Calculated properties

With PBE+D3(BJ), we obtain for a 2D slab of Ga$_3$Te$_2$Se (Cm, No. 8) (2 layers) (remark: doubtful) an ionization potential (IP) of 5.11 eV.

Calculations on zinc-blende Si$_{0.5}$Ge$_{0.5}$ (F$\bar{4}$3m, No. 216) with DFT-PBE yield a lattice parameter a of 5.596 Å, a mass density of 3.817 g/cm³, a mean distance to the closest neighbouring atom of 2.423 Å and a mean nearest-neighbour (NN) distance of germanium for a coordination number of 4 of 2.423 Å.

Calculations on a sheet of rhombohedral Sb2Te3 (R-3m) (2 layers) with DFT (LDA) yield a cleaving energy of 0.35 J/m².

With DFT (r2SCAN), we obtain for a (110) slab of ordered PbSe$_{0.5}$Te$_{0.5}$ (P4mm, No. 99) (9.5 Å film) a mean distance to the closest neighbouring atom of 2.943 Å, a distance between the top and bottom atomic planes of the slab of 6.438 Å and a closest atom–atom distance of 2.804 Å.

With DFT-PBEsol, we obtain for TiWAl4 (Amm2) an electronic density of states near the Fermi level (within about 0.2 eV) of 0.604 states/eV per atom.

Calculations on a (111) slab of L12 Fe$_3$Ni (10.0 Å film) with DFT-PBEsol yield an E$_{surf}$ of 2.59 J/m².

With DFT-PBEsol, we obtain for NiAl2 (I4/mmm) a lattice parameter a of 3.145 Å and a cell length c of 7.973 Å.

With DFT-PBEsol, we obtain for a (110) slab of RuGe (Pm$\bar{3}$m, No. 221) (8.5 Å film) a vacuum work function of 4.95 eV.